| Formula | Space group | System | Theory | Remark | Result |
|---|---|---|---|---|---|
| AlPSeZn | R3m, no. 160 | nitrogen dopant on a selenium site (N_Se) | r²SCAN with HSE06 band edges | - | (0/-) charge transition level above the VBM 0.09 eV; (0/-) charge transition level below the CBM 2.82 eV |
| CaF2 | Fm-3m | Y on Ca's site next to interstitial F | r2SCAN meta-GGA | the host may rearrange around Y_Ca–F_i(-1); the host may rearrange around Y_Ca–F_i(-2) | (-/2-) charge transition level above the VBM 8.20 eV |
| O2RbSm | R-3m, no. 166 | missing samarium atom (v_Sm) | r²SCAN with HSE06 band edges | 4f levels left out | (+/0) charge transition level above the VBM 0.77 eV; (+/0) charge transition level below the CBM 4.16 eV; (2-/3-) charge transition level above the VBM 1.89 eV; (2-/3-) charge transition level below the CBM 3.04 eV |
| zircon-type O4SiZr | - | fluorine dopant on an oxygen site (F_O) | HSE06 hybrid DFT | - | (+/-) charge transition level above the VBM 5.41 eV; (+/-) charge transition level below the CBM 1.03 eV |
| BRbS3 | P2_1/c, no. 14 | arsenic dopant on a sulfur site (As_S), on the 4e position, fractional coordinates 0.43, 0.68, 0.67 | r²SCAN with HSE06 band edges | - | (+/0) charge transition level above the VBM 0.82 eV; (+/0) charge transition level below the CBM 2.65 eV; (0/-) charge transition level above the VBM 1.38 eV; (0/-) charge transition level below the CBM 2.09 eV |
| wurtzite GaN | P6_3mc, no. 186 | sulfur dopant on a nitrogen site complexed with the nitrogen self-interstitial (S_N–N_i) | r2SCAN meta-GGA | the host may rearrange around S_N–N_i(+2) | (2+/+) charge transition level above the VBM -0.03 eV |
| stannite Cu2GeSe4Zn | - | lithium dopant on a zinc site (Li_Zn) | r²SCAN with HSE06 band edges | - | (0/-) charge transition level above the VBM 0.04 eV; (0/-) charge transition level below the CBM 0.76 eV |
| GaMg2N4Sb | Pmn2_1, no. 31 | missing nitrogen atom (v_N), Wyck. 2a, frac. coords. 0 0.34 0.13 | HSE06 hybrid DFT | further charges may be stable | (2+/+) charge transition level above the VBM 0.09 eV; (2+/+) charge transition level below the CBM 2.56 eV; (+/0) charge transition level above the VBM 2.61 eV; (+/0) charge transition level below the CBM 0.03 eV |
| Al2InSb3 | Cc, no. 9 | tin dopant on an indium site (Sn_In) | r²SCAN+rVV10 with HSE06 band edges | - | (+/0) charge transition level above the VBM 1.22 eV; (+/0) charge transition level below the CBM 0.40 eV; (0/-) charge transition level above the VBM 1.43 eV; (0/-) charge transition level below the CBM 0.19 eV |
| N10Si7Sr | Pc, no. 7 | aluminum dopant on a silicon site (Al_Si), Wyck. 2a, frac. coords. 0.1 0.38 0.36 | r²SCAN with HSE06 band edges | further charges may be stable | (0/-) charge transition level above the VBM 1.29 eV; (0/-) charge transition level below the CBM 4.03 eV |
| monoclinic HfO2 | P2_1/c, no. 14 | magnesium dopant on a hafnium site complexed with a niobium dopant on a hafnium site (Mg_Hf–Nb_Hf) | PBE0 | - | (-/2-) charge transition level above the VBM 4.66 eV; (2-/3-) charge transition level above the VBM 5.42 eV |
| KP3Zn4 | R-3m, no. 166 | potassium self-interstitial (K_i) | r²SCAN with HSE06 band edges | further charges may be stable | (+/0) charge transition level above the VBM 1.05 eV; (+/0) charge transition level below the CBM 0.15 eV |
| cristobalite-like GeSe2 | I-42d, no. 122 | hydrogen interstitial defect (H_i) | r²SCAN+rVV10 with HSE06 band edges | - | (+/-) charge transition level above the VBM 1.43 eV; (+/-) charge transition level below the CBM 0.94 eV |
| ordered BeTe0.75Se0.25 | P-4m2, no. 115 | nitrogen dopant on a tellurium site (N_Te), 2f site at (0.5, 0.5, 0.26) | HSE06 hybrid DFT | - | (0/-) charge transition level above the VBM 0.10 eV; (0/-) charge transition level below the CBM 2.53 eV |
| α-GeSe | Pnma | Nd on Ge's site | HSE06 hybrid DFT | 4f levels left out | (+/0) charge transition level above the VBM 1.36 eV; (+/0) charge transition level below the CBM 0.00 eV |
| SeTe2 | P6_3mc, no. 186 | phosphorus dopant on a selenium site (P_Se) | r²SCAN+rVV10 with HSE06 band edges | - | (+/-) charge transition level above the VBM 0.18 eV; (+/-) charge transition level below the CBM 0.62 eV |
| baddeleyite (O2Zr) | - | carbon dopant on an oxygen site complexed with a strontium dopant on a zirconium site (C_O–Sr_Zr) | PBE0 | C_O–Sr_Zr(+4) is lower with its parts further apart; the host may rearrange around C_O–Sr_Zr(+4); C_O–Sr_Zr(+4) may not be converged | (4+/2+) charge transition level above the VBM 3.08 eV |
| wurtzite BeO | - | lithium dopant on a beryllium site complexed with a hydrogen interstitial defect (Li_Be–H_i) | r2SCAN meta-GGA | - | (+/0) charge transition level above the VBM -0.30 eV; (0/2-) charge transition level above the VBM 5.48 eV |
| Ag2CdS2Se2Si | C2, no. 5 | fluorine dopant on a selenium site (F_Se) | r²SCAN with HSE06 band edges | - | (+/-) charge transition level above the VBM 1.24 eV; (+/-) charge transition level below the CBM 0.48 eV |
| ordered AlSb0.125As0.875 | F-43m, no. 216 | carbon dopant on an arsenic site (C_As), 24g site at (0.5, 0.25, 0.25) | HSE06 hybrid DFT | - | (0/-) charge transition level above the VBM 0.08 eV; (0/-) charge transition level below the CBM 1.61 eV |
| Au3O6Sc | P-1, no. 2 | carbon dopant on an oxygen site (C_O), Wyck. 2i, x/a = 0.18, y/b = 0.14, z/c = 0.65 | r²SCAN with HSE06 band edges | further charges may be stable | (0/-) charge transition level above the VBM 1.57 eV; (0/-) charge transition level below the CBM 0.96 eV; (-/2-) charge transition level above the VBM 2.04 eV; (-/2-) charge transition level below the CBM 0.49 eV |
| Dy2O3 | P-3m1, no. 164 | hydrogen interstitial defect (H_i) | HSE06 hybrid DFT | 4f levels left out | (+/-) charge transition level above the VBM 3.44 eV; (+/-) charge transition level below the CBM 2.31 eV |
| Ag3NbS4 | P-43m, no. 215 | phosphorus dopant on a sulfur site (P_S) | HSE06 hybrid DFT | further charges may be stable | (0/-) charge transition level above the VBM 0.93 eV; (0/-) charge transition level below the CBM 1.63 eV |
| orthorhombic HfO3Sr | Pnma, no. 62 | cobalt dopant on a hafnium site (Co_Hf) | r²SCAN with HSE06 band edges | - | (0/-) charge transition level above the VBM 1.80 eV; (0/-) charge transition level below the CBM 4.05 eV; (-/2-) charge transition level above the VBM 2.96 eV; (-/2-) charge transition level below the CBM 2.90 eV; (2-/3-) charge transition level above the VBM 5.22 eV; (2-/3-) charge transition level below the CBM 0.63 eV |